Calculated properties

r²SCAN+rVV10 gives Li3Ta2NbCo3Al3 (Imm2) a mixing energy relative to LiTaCoAl and LiNbCoAl in the F-43m structure of -0.241 meV per atom.